We ran harmonic transition-state theory on optB88-vdW//rev-vdW-DF2 on the scission of chain-like *C6 into *CCCC and *C2 on the Al/Sc-terminated (111) facet of Al₃Sc (chain-C6: a chain of bare carbon atoms) (remark: the same calculation in rev-vdW-DF2 missed its lab check on barriers; the surface itself rearranges) and found that its lg(k_rev/s⁻¹) at 300 °C, site-normalised, unit coverages is 1.6.